Simulation summary

the gas-phase insertion Si(CH3)4 + SiF2 → CH3Si(CH3)2SiF2CH3 by ωB97X-D3(BJ) => change in entropy from reactants to products at 298 K and 1 bar -140.0 J/(mol K), ZPE correction to ΔH_rxn 6.9 kJ mol⁻¹
amorphous phase of In-Ga-Zn-O with 2:1:3 cation stoichiometry, O atom (bonded to 2 In and 2 Zn; 3.59 Å from the defect) at interstitial H (charge -1; as H on metal; nearest metals Zn at 1.9 Å, In at 1.9 Å, Zn at 2.1 Å, Zn at 2.2 Å and In at 3.4 Å) by LAK on r²SCAN geometries (remark: such values missed their lab check; a learned potential made the glass; usually not the lowest form at this charge; includes a lasting rearrangement of the glass) => electric quadrupole coupling constant C_Q of the O-17 nucleus 3.04 MHz
fluorine-on-oxygen substitutional defect in amorphous indium-gallium-zinc oxide (In:Ga:Zn molar ratio of 1:2:1), on a threefold-coordinated O site with Ga (1.84, 1.87 Å) and Zn (2.33 Å) neighbors in the pristine host by DD-PBE0 (remark: a learned potential made the glass; not checked against measurements; one site in one model) => Fermi level, counted upwards from the conduction band minimum, at which the ion takes two electrons and parts into a neutral O vacancy and a distant ion (charge +1) 0.14 eV
amorphous phase of In-Ga-Zn-O with 5:1:3 cation stoichiometry, nearest metal to an H on metal at an O vacancy holding one H (charge -1; with two electrons trapped on metals) by LAK on r²SCAN geometries (remark: such values missed their lab check, which had only other elements; a learned potential made the glass; most sites may ionize in a larger cell; most sites are probably less stable than at charge +1) => ¹¹⁵In NMR quadrupolar coupling magnitude abs(C_Q), averaged over 5 In sites 256 MHz, lowest absolute value of C_Q(¹¹⁵In) across 5 sites occupied by indium 142 MHz, maximum magnitude of the ¹¹⁵In quadrupolar coupling constant C_Q over 5 In sites 335 MHz, site-to-site variation in the absolute ¹¹⁵In quadrupole coupling constant C_Q (1σ, 5 indium sites) 70 MHz
amorphous Ga-Zn oxide (Ga:Zn = 1:2), O atom (bonded to 1 Ga and 3 Zn; 2.68 Å from the defect) at an O vacancy holding one H (charge +1; as H on metal; the missing O was bonded to 4 Zn; nearest metals Zn at 1.7 Å, Zn at 2.0 Å, Zn at 2.2 Å, Zn at 2.7 Å and Zn at 3.2 Å) by r2SCAN meta-GGA (remark: not checked against measurements; a learned potential made the glass; without the cell's charged background, about 0.2 eV higher per unit of positive charge; with the core hole its sign may differ) => initial-state O 1s core-level binding energy shift relative to the O average in the defect-free film 0.45 eV, initial-state O 1s core-level binding energy shift relative to the same atom in the defect-free structure 0.01 eV
Y2O3(111) (bixbyite, Ia-3, fluorinated surface, 3.1 F/nm²), reaction Y* + 3 F* + 3 HI(g) → Y vacancy + YI3(g) + 3 HF(g) at a top Y atom (originally bonded to 3 O and 3 F), 1.94 nm² supercell by r²SCAN+rVV10 (remark: this method missed its lab check on which materials etch) => ΔE_overall per atom removed 8.99 eV
Mo2C (Pbcn), ζ-Fe2N-type structure, axes a < c < b, in tension along [001], other stresses relaxed by r2SCAN meta-GGA => ε_trans (⊥ load, ⊥ [100]) at ε_axial = +1% -0.2 %, ε_trans (⊥ load, ⊥ [100]) at ε_axial = +2.5% -0.4 %, ε_trans (⊥ load, ⊥ [100]) at ε_axial = +5% -0.9 %, ε_trans (⊥ load, ⊥ [100]) at ε_axial = +7.5% -1.4 %, ε_trans (⊥ load, ⊥ [100]) at ε_axial = +10% -2.0 %, ε_trans (⊥ load, ⊥ [100]) at ε_axial = +12.5% -2.6 %
In-Ga-O in the amorphous phase (In:Ga at. ratio 3:1), O atom (bonded to 3 In; 3.06 Å from the defect) at an O vacancy (charge 0; the missing O was bonded to 2 In and 2 Ga; nearest metals Ga at 1.5 Å, Ga at 1.7 Å, In at 2.5 Å, In at 2.7 Å and In at 3.6 Å) by r2SCAN meta-GGA (remark: such values missed their lab check; a learned potential made the glass) => electric quadrupole coupling constant C_Q of the O-17 nucleus 4.51 MHz, electric-field-gradient (EFG) asymmetry η 0.11
α-cristobalite SiO2(101) with 4.9 × 10¹⁴ Si-H cm⁻², etch step (*O)3SiH + HF(g) + H2O(g) → (*O)2SiHF + *OH + H2O(g) (HF breaking the Si-O back bond, with H2O as the proton's relay), cell area 1.63 nm² by HSE06-D3(BJ)//r²SCAN+rVV10 => lowest unoccupied energy level of the slab relative to vacuum after the reaction step and removal of any gaseous product -0.65 eV
amorphous phase of In-Ga-Zn-O with 1:3:6 cation stoichiometry, Zn atom (bonded to 4 O; 2.62 Å from the defect) at an O vacancy holding two H (charge +2; as one H on metal and a hydroxyl; the missing O was bonded to 4 Zn; nearest metals Zn at 1.8 Å, Zn at 2.1 Å, Zn at 2.7 Å, Zn at 2.9 Å and Ga at 3.5 Å) by LAK on r²SCAN geometries (remark: such values missed their lab check; a learned potential made the glass) => electric quadrupole interaction constant C_Q(⁶⁷Zn) -37.3 MHz
BiSbTe3 (P2/m), substitutional Nb on the Sb site, chemically ordered alloy by HSE06 hybrid DFT => nearest-neighbour Nb–Te distance, charge state -1 2.88 Å, displacement of Nb from the lattice site in charge state -1 0.14 Å
HF2⁻-induced splitting of SiF3-N(CH3)SiH3 (SiCN model cluster) at its Si–N bond under aqueous conditions, 3 additional explicit water molecules, 1 M etchant, associative mechanism by B3LYP-D4/C-PCM (remark: this method missed its lab check; ωB97M-V's Si-N barriers are far below those from measured etch rates) => free-energy increase ΔG at 25 °C between the two states identified by ωB97M-V as setting the barrier 37.4 kJ mol⁻¹
Ga-Zn-O in the amorphous phase (Ga:Zn at. ratio 1:5), Zn atom (bonded to 4 O; 3.97 Å from the defect) (the lower in coupling of 2 such) at an O vacancy (charge 0; the missing O was bonded to 1 Ga and 3 Zn; nearest metals Zn at 1.4 Å, Zn at 1.8 Å, Zn at 1.9 Å, Ga at 3.0 Å and Zn at 3.4 Å) by HSE06 on r²SCAN geometries (remark: such values missed their lab check; a learned potential made the glass; includes a lasting rearrangement of the glass) => electric quadrupole interaction constant C_Q(⁶⁷Zn) -20.4 MHz
decomposition of adsorbed WO2 to adsorbed WO and adsorbed O on silicon-terminated tetragonal WSi2(112) with 12.1 preadsorbed oxygen atoms per square nanometer, supercell area of 1.24 nm² by harmonic transition-state theory on rev-vdW-DF2 (remark: this method missed its lab check on clean surfaces' barriers; the surface itself rearranges; the layer rearranges into a higher form than its reference, and a lower one may exist; may include a further rebuilding of the surface; no saddle, and the path may rise further) => log10(k_rev/s⁻¹) at 300 °C, per site at unit coverages 6.2
m-HfO2, complex formed by substitutional Sn on the Hf site and substitutional Nb on the Hf site, global-minimum configuration found for each charge state by DD-r²SCAN (remark: not checked against measurements) => relaxation volume for q = -2, E_F at the VBM 14.8 Å³, relaxation volume in charge state -2 with the Fermi level at the conduction band minimum 12.3 Å³
Re (P63/mmc), in shear on (0001) along [2-1-10], other stresses relaxed by RPBE (remark: not checked against measurements; in r2SCAN the structure is unstable, or nearly so, even before it's strained; earlier instabilities weren't tested) => critical engineering shear strain at the stress peak 14 %
an O vacancy near the interface of amorphous SiO2 on β-Ga2O3(-201), 3.0 Å into the β-Ga2O3 from interface 2, at a site bonded to 4 Ga, Fermi level at the VBM of β-Ga2O3, against O2 molecules by r2SCAN meta-GGA (remark: one site in one model; not checked against measurements) => formation energy, charge state +1 3.30 eV, formation energy, charge state 0 5.14 eV, formation energy, charge state -1 8.53 eV
amorphous In-Ga-Zn oxide (In:Ga:Zn = 3:1:1), O atom (bonded to 1 In and 2 Ga at 1.88 to 2.17 Å), defect-free, quenched sample 5 by r2SCAN meta-GGA (remark: such values missed their lab check; a learned potential made the glass) => electric quadrupole coupling constant C_Q of the O-17 nucleus 5.38 MHz, electric-field-gradient (EFG) asymmetry η 0.78
interstitial Mg in amorphous Ti35Al15N50, largest interstitial voids as initial sites, relaxed, arithmetic mean over sites by r2SCAN meta-GGA (remark: not checked against measurements; a learned potential made the glass; an estimate, as the glass settled further at some sites) => E_sol vs. bulk Mg 0.02 eV
Ba-Nb co-doped Pbcn Hf0.5Zr0.5O2 (6.25 cat.% Ba, 12.5 cat.% Nb), fully relaxed Hf13Zr13Nb4Ba2O64 supercell, one special quasi-random structure by r²SCAN+rVV10 => effective coordination number of Ba 7.1, mean interatomic distance from Ba to its bonded neighbors 2.572 Å, effective coordination number of O 2.7, mean interatomic distance from O to its bonded neighbors 2.076 Å
Mo(NH2)(PF3)2* → Mo(PF3)2* + NH2* on the Mo/N-terminated β-Mo2N(001) surface by rev-vdW-DF2 (remark: this method missed its lab check) => barrier height from the adsorbed reactant to the transition state 0.83 eV
BN (F-43m), vanadium (V, which isn't a vacancy) on B's site by HSE06 hybrid DFT => nearest-neighbour V–N distance, charge state +2 1.74 Å, displacement of V from the lattice site in charge state +2 0.02 Å, nearest-neighbour V–N distance, charge state +1 1.77 Å, displacement of V from the lattice site in charge state +1 0.02 Å, nearest-neighbour V–N distance, charge state 0 1.81 Å, displacement of V from the lattice site in charge state 0 0.01 Å
TiSi (Pnma), Au on Si's site by PBEsol on r²SCAN geometries (remark: not checked against measurements) => solution energy of Au relative to bulk Au and bulk Si 1.62 eV
amorphous In-Ga-Zn oxide (In:Ga:Zn = 1:1:4), Zn atom (bonded to 4 O; to 5 O without the defect; 2.56 Å from the defect) at an O vacancy (charge +2; the missing O was bonded to 1 In, 1 Ga and 2 Zn; nearest metals Zn at 2.6 Å, In at 2.6 Å, Ga at 2.7 Å, Zn at 2.8 Å and Ga at 3.2 Å) by r2SCAN meta-GGA (remark: not checked against measurements; a learned potential made the glass; without the cell's charged background, about 0.2 eV higher per unit of positive charge; with the core hole its sign may differ) => initial-state Zn 1s core-level binding energy shift relative to the Zn average in the defect-free film 0.52 eV, initial-state Zn 1s core-level binding energy shift relative to the same atom in the defect-free structure 0.36 eV